Task: estimate the HSE06 ΔSCF on r2SCAN geometries result for a Ga atom (with a share of the trapped electrons; neighbours O at 1.85, 1.92 and 1.95 Å; nearest metal In at 2.62 Å; 2.16 Å from the defect) at an O vacancy holding one H (charge -1; as H on metal; the missing O was bonded to 1 In, 1 Ga and 2 Zn; nearest metals Zn at 1.8 Å, In at 2.0 Å, Ga at 2.2 Å, Zn at 2.3 Å and In at 3.4 Å) in amorphous InGaZnO4 (cooled at 270 K/ps) (remark: not checked against measurements; a learned potential made the glass; it may ionize in a larger cell; metals trap two of the electrons, and in HSE06 such forms are almost never as stable as charge +1; includes a lasting rearrangement of the glass; without the cell's charged background, about 0.2 eV higher per unit of positive charge).
Answer: core-level Ga 2p binding-energy shift (relative to its element's mean in the defect-free film) -0.67 eV

Q: What does r2SCAN ΔSCF give for a Ga atom (with a share of the trapped electrons; neighbours O at 1.86, 1.92 and 1.94 Å; nearest metal Ga at 2.41 Å; 2.48 Å from the defect) at interstitial H (charge -1; as a hydroxyl; nearest metals Ga at 2.5 Å, Ga at 2.6 Å, Ga at 2.6 Å, Ga at 2.7 Å and Ga at 3.0 Å) in Ga2O3 (amorphous) (remark: not checked against measurements; a learned potential made the glass; metals trap two of the electrons, and in HSE06 such forms are almost never as stable as charge +1; without the cell's charged background, about 0.2 eV higher per unit of positive charge)?
A: The core-level Ga 2p binding-energy shift (relative to its element's mean in the defect-free film) is -0.43 eV.

Task: estimate the HSE06 ΔSCF on r2SCAN geometries result for a Ga atom (neighbours O at 1.81, 1.84 and 1.85 Å; H at 1.73 Å; nearest metal Zn at 2.95 Å; 1.73 Å from the defect) at an O vacancy holding two H (charge +2; as one H on metal and a hydroxyl; the missing O was bonded to 1 In, 1 Ga and 2 Zn; nearest metals Ga at 1.9 Å, Zn at 2.0 Å, Zn at 2.2 Å, In at 3.1 Å and Ga at 3.5 Å) in a-InGaZnO (In:Ga:Zn = 1:3:6) (remark: not checked against measurements; a learned potential made the glass; without the cell's charged background, about 0.2 eV higher per unit of positive charge).
Answer: core-level Ga 2p binding-energy shift (relative to its element's mean in the defect-free film) 0.44 eV